Formula & Symmetry & System & Functional & Remark & Result \\
\hline
amorphous In-Ga-Zn oxide (In:Ga:Zn = 2:1:1) & - & O atom (bonded to 2 In and 1 Ga; 3.45 Å from the defect) at an O vacancy (charge 0; the missing O was bonded to 4 In; nearest metals In at 1.7 Å, In at 1.9 Å, In at 2.4 Å, In at 2.7 Å and In at 3.6 Å) & LAK on r2SCAN geometries & such values missed their lab check; a learned potential made the glass & ¹⁷O C_Q 4.38 MHz \\
amorphous SiO2 film surface with an areal OH density of 4.1/nm² & - & reaction Ru(tmm)(CO)3 → Ru(tmm)(CO)2* + CO (Ru(tmm)(CO)3 = tricarbonyl(trimethylenemethane)ruthenium) at a full inhibitor layer of CF3COOH (bound by CF3COOH + OH* → C2O2F3* + H2O; 3.4 per nm²), 1.45 nm² surface unit cell & HSE06-D3(BJ)//r2SCAN+rVV10 & not checked against measurements; one patch of a glass that a learned potential made; the slab has a lower form & reaction energy from the separated reactants to the adsorbed products 1.67 eV \\
AgCl(100) & - & reaction Ag* + Cl* + CF3COOH(g) → Ag(CF3COO)* + HCl(g) at a top Ag atom (originally bonded to 4 Cl), surface unit cell of 1.81 nm² & HSE06-D3(BJ)//r2SCAN+rVV10 & not checked against measurements; the whole slab distorted, so it may not be the real surface & ΔE_uptake of the ligand 0.87 eV \\
am-InGaZnO4 with a surface OH concentration of 6.9 per nm² & - & surface O atom (bonded to Zn and 2 Ga, and to In of the adsorbate; 0.5 Å below the adsorbate-free surface's top heavy atom) beside the adsorbed product of the step O-In(acac)2* + H2O → O-In(OH)(acac)* + Hacac (earlier: In(acac)3 binds at O-H and loses acac as Hacac), coverage = 0.86/nm2 & PBEsol ΔSCF on r2SCAN+rVV10 geometries & its lab check passed, but had no case like this; one small patch, and a learned potential made the glass; the surface is metastable, as it has a lower form; the product may have lower forms & oxygen 1s ionisation energy referred to the adsorbate-free surface's vacuum level after calibration against a single measured line 535.64 eV; O 1s binding energy shift relative to the substrate peak 1.00 eV \\
α-aluminum(III) oxide & - & Ca-C pair (Ca_Al–C_O), C1 geometry, q = +1 & PBEsol at r2SCAN's lattice & - & average C–O bond length (2 bonds of the defect C, 80-site supercell, single k-point) 1.517 Å \\
aqueous GeH(OH)2-SiH3 + OH⁻ reaction (Ge–Si cleavage, SiGe cluster model) & - & 1 M etchant, 3 more waters treated explicitly, associative channel & ωB97M-V/SMD//B3LYP-D4 & this method missed its lab check & ΔE_elec of the product complex vs. separated reactants -76.2 kJ/mol \\
the aqueous cleavage of the Al-O bond of AlF2(H2O)-OAl(OH)2(H2O) (a cluster model of Al2O3) by HCl & - & 3 further explicit waters, etchant at 1 mol/L, its parts already together, a path on which the metal first binds the new group & r2SCAN-D4/SMD//B3LYP-D4 & this method missed its lab check; includes the metal's uptake of water; the metal may hold too few waters; forms with a further bridge, which can be much lower, were left out & relative Gibbs energy of the pre-reactive complex (25 °C, separated reactants as zero) -44.2 kJ/mol; G_rel of the 1st TS (forming Al–Cl bond, 25 °C, zero at separated reactants) -8.6 kJ/mol; free energy at 25 °C of the intermediate with the bond unbroken and a new non-aqua ligand on the metal centre, relative to the isolated reactants -28.2 kJ/mol; ΔG_TS2 relative to the free reactants (Al-O breaking, T = 25 °C) 4.1 kJ/mol; G_rel of the product complex (25 °C, reference: infinitely separated reactants) -3.7 kJ/mol \\
gas-phase oxidative addition Rh(C2H4)Cp + SiH4 → RhH(C2H4)(SiH3)Cp & - & - & ωB97X-D3(BJ) & - & ΔS_rxn at 298 K and 1 bar -146.6 J/(mol K); ZPE correction to ΔH_rxn 12.8 kJ/mol \\
Si3N4 & - & recoiling Si atom, β-Si3N4 structure, bonded to 4 N, 182-atom cell at 0 K, kicked along [-0.23 -0.31 0.54 1], 41° from pointing at a bonded neighbour, on a line that passes 0.8 Å from the N atom 3.8 Å ahead, one trajectory after a recoil of 56.3 eV & RPBE on r2SCAN geometries & not checked against measurements; run without spin, though a magnetic state lies lower & stored energy of the relaxed damage 13.87 eV \\
wurtzite GaN with 12.5% Li and 12.5% Ta on the cation sublattice & - & relaxed lattice parameters and positions (zero stress), one Ga36Li6Ta6N48 SQS, no configurational averaging & DFT (r2SCAN) & not checked against measurements & static dielectric constant perpendicular to c at fixed strain 11.64; static relative permittivity εr along c at constant strain 22.78 \\
w-AlN with 12.5% of the cation sites occupied by Mg and 12.5% by Hf (dopants in every other c-plane only) & - & σ = 0, Al36Mg6Hf6N48 supercell, monodomain & DFT (r2SCAN) & the same calculation in r2SCAN+rVV10 missed its lab check & piezoelectric strain constant d33 8.6 pm/V; piezoelectric strain constant d31 -3.4 pm/V; piezoelectric strain constant d15 -3.4 pm/V; d33,f with in-plane substrate clamping, along c 5.87 pm/V \\
YRhIn & P-62m & r2SCAN structure & DFT-PBEsol & - & vF (Fermi-surface average) 3.98 ×10⁵ m/s \\